{"formula": "CsKEu2Sb2", "sg": "P4mm", "xc": "r2SCAN+rVV10", "distance to the next valence band of its spin [eV]": 0.00, "distance to the valence top of the other spin [eV]": 1.06}
{"formula": "CaIrF6", "sg": "C2/m", "xc": "r2SCAN", "distance to the next valence band of its spin [eV]": 0.00}
{"formula": "CeLi₃Se₆Y₂", "sg": "C2/m", "xc": "r2SCAN", "distance to the next valence band of its spin [eV]": 1.32, "distance to the valence top of the other spin [eV]": 1.28}
{"formula": "LiPbCrCl6", "sg": "P-31c", "xc": "r2SCAN+U", "distance to the next valence band of its spin [eV]": 0.09}
{"formula": "Br₆CuKY", "sg": "C2", "xc": "r2SCAN+rVV10", "distance to the next valence band of its spin [eV]": 0.03}
{"formula": "Cl₄F₂ReTl₂", "sg": "C2/m", "xc": "r2SCAN+rVV10", "distance to the next valence band of its spin [eV]": 0.01}
{"formula": "Cl₄KMnTl", "sg": "P2₁/m", "xc": "r2SCAN+U+rVV10", "distance to the next valence band of its spin [eV]": 0.00}
{"formula": "Gd2Si4CN6", "sg": "P21/c", "xc": "r2SCAN", "distance to the next valence band of its spin [eV]": 0.01}
{"formula": "CsRb2WCl8", "sg": "P-1", "xc": "r2SCAN+U+rVV10", "distance to the next valence band of its spin [eV]": 0.00}
{"formula": "GdKMnS₃", "sg": "Cmcm", "xc": "r2SCAN+rVV10", "distance to the next valence band of its spin [eV]": 0.00}
{"formula": "Bi₂CmO₄Cl", "sg": "P4/mmm", "xc": "r2SCAN", "distance to the next valence band of its spin [eV]": 0.68}
{"formula": "Cu₅Mn₂O₁₀", "sg": "P1̄", "xc": "r2SCAN+U", "distance to the next valence band of its spin [eV]": 0.06}
{"formula": "SrMoSiO5", "sg": "C2/c", "xc": "r2SCAN+U", "distance to the next valence band of its spin [eV]": 0.00}
{"formula": "W3O8", "sg": "P2/c", "xc": "r2SCAN+U", "distance to the next valence band of its spin [eV]": 0.00}
{"formula": "K₂O₄Rb₂Rh", "sg": "C2/m", "xc": "r2SCAN", "distance to the next valence band of its spin [eV]": 0.18}
{"formula": "PbCrSbO6", "sg": "P-31c", "xc": "r2SCAN+U", "distance to the next valence band of its spin [eV]": 0.00}
{"formula": "Cl₉Cs₃Hg₂Mn", "sg": "R3̄m", "xc": "r2SCAN+U+rVV10", "distance to the next valence band of its spin [eV]": 0.05}
{"formula": "Bi₂HfNiO₆", "sg": "P2₁/c", "xc": "r2SCAN+U", "distance to the next valence band of its spin [eV]": 0.00}
{"formula": "Ba4Sm2Cu2O9", "sg": "P-4n2", "xc": "r2SCAN", "distance to the next valence band of its spin [eV]": 0.00}
{"formula": "Cl₆MnNa₂Sn", "sg": "R3", "xc": "r2SCAN+U+rVV10", "distance to the next valence band of its spin [eV]": 0.16}
{"formula": "Cr₂FeNaO₈", "sg": "C2/m", "xc": "r2SCAN+U", "distance to the next valence band of its spin [eV]": 0.03}
{"formula": "Cl₆Cu₂Ga", "sg": "P1̄", "xc": "r2SCAN+rVV10", "distance to the next valence band of its spin [eV]": 0.14}
{"formula": "perovskite CrO₃Sm", "xc": "r2SCAN+U", "distance to the next valence band of its spin [eV]": 0.00}
{"formula": "AcGeO₆Ru", "sg": "P3̄1c", "xc": "r2SCAN", "distance to the next valence band of its spin [eV]": 0.00}